First-principles data

A pair made of lithium incorporated on the gallium sublattice and phosphorus incorporated on the nitrogen sublattice in GaN (gallium(III) nitride) (charge +1, spin 1/2, about C1 symmetry, nucleus: Ga with 4 N at 1.92 to 2.00 Å, 3.03 Å from the atom with the most spin) was studied in r2SCAN on HSE06 geometries (remark: this charge is never the stable one), where its ⁶⁹Ga quadrupole coupling constant equals 20.7 MHz and its N↑ − N↓ in the atom's Voronoi cell equals 0.002 electrons.
An O atom (bonded to 1 In and 3 Zn; 2.93 Å from the defect) at interstitial H (charge +1; as a hydroxyl; nearest metals Ga at 2.4 Å, Ga at 2.5 Å, Zn at 2.8 Å, In at 3.4 Å and Zn at 3.5 Å) in amorphous 1:3:6 indium-gallium-zinc oxide was studied in r²SCAN (remark: such values missed their lab check; a learned potential made the glass), where its ¹⁷O quadrupole coupling constant (C_Q) equals -1.83 MHz and its EFG tensor asymmetry equals 0.81.
the AlN(0001) surface precovered with 3/4 ML OH and 1/4 ML H2O atop Al, with 6.0 HF per nm² then adsorbed (1.00 nm² cell) was studied in HSE06//r2SCAN+rVV10 (remark: a rebuilt layer, which a real surface needn't reach; the polar slab has an unscreened field; the starting surface has a lower form), where its ΔV_vac relative to the unmodified surface, referenced to the bulk-like potential in the slab interior equals 1.31 eV.
A gallium interstitial defect in Al1 C1 Ti2 (space group P63/mmc) was studied in r²SCAN (remark: not checked against measurements), where its Ga defect formation energy (reference: elemental bulk Ga) equals 0.24 eV.
Within harmonic transition-state theory on rev-vdW-DF2, I transfer from adsorbed SiI2CH3 to the Si/Ti-terminated C54-TiSi2(131) surface (unit cell with a < b < c) to give SiICH3* and I* (remark: this method missed its lab check on barriers) is found to have a lg(k_fwd/s⁻¹) at 200 °C of 12.4, a lg(k_fwd/s⁻¹) at 300 °C of 12.5, a lg(k_fwd/s⁻¹) at 400 °C of 12.5 and a log10 of the reverse rate constant in s⁻¹ at 300 °C, per site at unit coverages of 10.5.
The band of the O-H stretch of hydrogen-bonded OH bonded to two Al (the higher in wavenumber of 2 such; one mode per cell) at the reacting site after the step O-H* + SiPh(OMe)3 → O-SiPh(OMe)2* + MeOH on hydroxylated α-Al2O3(0001), with 15.3 bridging OH per nm² (1.4 nm² cell) was studied in r2SCAN+rVV10 (remark: such values missed their lab check in r2SCAN+rVV10; the product may have lower forms; rough for a hydrogen-bonded group), where its anharmonic frequency (Morse estimate) equals 3571 cm^-1.
Within GGA-PBEsol, a cluster of 6 Re atoms on the bare TiC(100) surface (lowest form found, unreacted with the surface) (remark: the same calculation in r2SCAN+rVV10 missed its lab check) is found to have an energy gain per atom on clustering of isolated adatoms (positive if clustering is favourable) of 1.60 eV, a dissociation energy for loss of one atom as an isolated adatom of 2.71 eV, an energy per atom above the bulk-metal reference of 1.67 eV, a mean adsorption energy per atom relative to free atoms (positive = exothermic) of 7.12 eV, an energy required to break up into separate 4- and 2-atom clusters on the surface of 3.03 eV and an energy required to break up into separate 3- and 3-atom clusters on the surface of 4.99 eV.
The reaction Rh* + 3 Hacac(g) → Rh(acac)3(g) + 1.5 H2(g) at the added Rh atom (originally bonded to 3 Rh) on adatom-bearing Rh(111) (1.55 nm² cell) was studied in RPBE//r2SCAN+rVV10 (remark: not checked against measurements; its electronic state is in doubt; r2SCAN+rVV10's magnetism here may be an artefact), where its ΔE_rxn per atom removed (overall reaction) equals 0.01 eV.
Within r²SCAN, a Ga atom (bonded to 4 O; 3.99 Å from the defect) at an O vacancy holding two H (charge +2; as one H on metal and a hydroxyl; the missing O was bonded to 3 Ga; nearest metals Ga at 1.8 Å, Ga at 1.9 Å, Ga at 2.3 Å, Ga at 3.0 Å and Ga at 3.7 Å) in non-crystalline Ga2O3 (remark: not checked against measurements; a learned potential made the glass; without the cell's charged background, about 0.2 eV higher per unit of positive charge; with the core hole its sign may differ) is found to have an initial-state Ga 1s core-level binding energy shift relative to the Ga average in the defect-free film of 0.05 eV and a Ga 1s binding energy shift without final-state effects, relative to the same atom in the absence of the defect of 0.24 eV.
Within r2SCAN+rVV10, the band of the wag of BH2 bonded to B and N (mixed with the twist of BH2 bonded to B and N; the higher in wavenumber of 2 such; one mode per cell) at the reacting site after the step N-H* + B2H6 → N-B2H5* + H2 on β-Si3N4(0001) surface terminated with 6.0 NH2 and 6.0 NH per nm² (1.5 nm² cell) (remark: such values missed their lab check in r2SCAN+rVV10; the product may have lower forms) is found to have a wave number (harmonic) of 1090 cm^-1.
Within HSE, a pair made of titanium incorporated on the silicon sublattice and a carbon vacancy in 4H-silicon carbide (in its lowest form at each charge) (remark: not checked against measurements) is found to have a change in charged-state formation energy at E_F = VBM, q = +1, hydrostatic ΔV/V = -1.5% of 13 meV, a change in charged-state formation energy at E_F = VBM, q = +1, hydrostatic ΔV/V = +1.5% of -23 meV, a formation energy at -2% (001) biaxial strain relative to the unstrained crystal, charge state +1, Fermi level at the valence band maximum of 51 meV, a formation energy at +2% (001) biaxial strain relative to the unstrained crystal, charge state +1, Fermi level at the valence band maximum of -35 meV, a formation enthalpy change of the defect in charge state +1 with uniaxial loading along [100] to -1% strain, preferred orientation, Fermi energy at the valence-band edge of 12 meV and a formation enthalpy change of the defect in charge state +1 with uniaxial loading along [100] to +1% strain, preferred orientation, Fermi energy at the valence-band edge of -5 meV.
Within r2SCAN+rVV10//rev-vdW-DF2, scission of surface-bound Ru(CH2CHCHCH2)(CO)3 into surface-bound Ru(CO)3 and CH2CHCHCH2 on Ru(0001) predosed with H to 10.1 atoms/nm² (1.59 nm² cell) (remark: the same calculation in rev-vdW-DF2 missed its lab check on clean surfaces' barriers; the barrier may be too high, as the path starts above the reactants' lowest state; the search may have missed a lower arrangement of the layer; no saddle was found on the path) is found to have a highest energy on the proposed pathway, relative to the vapour-phase reactant of -3.05 eV and a shift in the gas-referenced energy maximum of the proposed path relative to the clean surface of 1.45 eV.
Within r2SCAN + transition-state theory, interstitial oxygen in amorphous indium gallium zinc oxide (In:Ga:Zn = 5:1:6) (mean over sites) (remark: a learned potential made the glass; not checked against measurements; it may sooner change its charge at most sites; a lower hop is often missed) is found to have a decimal logarithm of the lowest-barrier hop rate per second for the O–O dimer bond shifting to another pair of O, charge 0, at 100 °C of -0.9, a decimal logarithm of the lowest-barrier hop rate per second for the O–O dimer bond shifting to another pair of O, charge 0, at 250 °C of 3.1 and a decimal logarithm of the lowest-barrier hop rate per second for the O–O dimer bond shifting to another pair of O, charge 0, at 400 °C of 5.4.
Within PBEsol on r2SCAN+rVV10 geometries, an unsupported (0001) slab of corundum-type α-Al2O3 (space group R-3c) containing 7 cation layers (indexed on a 4.8 × 4.8 × 13.0 Å cell, 2×2 cell, bare, doped with 1 Sc for Al per 78 Å² cell, dopants in the middle layers) (remark: not checked against measurements) is found to have a solution energy (taking up bixbyite Sc2O3 and giving off corundum) of 1.029 eV per Sc and an absolute change on doping in the vacuum-level difference between the two faces of 0.15 eV.
Within r2SCAN with a full core hole, an O atom (neighbours Zn at 1.93 Å (which has 4 O), Zn at 1.95 Å (4 O), Zn at 2.00 Å (4 O), In at 2.22 Å (5 O)) in amorphous 2:1:3 indium-gallium-zinc oxide (defect-free, quenched sample 5, 1 eV broadening, energy scale calibrated to ZnO's measured peak) (remark: such values missed their lab check; a learned potential made the glass) is found to have an O K-edge absorption onset at a cross section of 0.25 Mb of 531.91 eV, an E_centroid (O K-edge XAS, 528–548 eV) of 538.61 eV, an O K-edge XAS peak position (1st of 3 peaks) of 534.6 eV, a photon energy of O K-edge absorption peak 2 of 3 of 537.4 eV and a photon energy at the 3rd of 3 O K-edge absorption maxima of 541.7 eV.
Within r2SCAN + one-dimensional multiphonon theory with HSE06 coupling, C on O's site next to interstitial Li in α-quartz SiO2 (space group P3221) (net spin 1 μB at charge 0 and 0 μB at charge -1) (remark: from an extrapolated curve; other routes probably dominate; such values missed their lab check badly, and real capture can be far faster) is found to have a direct NMP hole capture cross section, 300 K, charge state -1 of 4.2e-23 cm².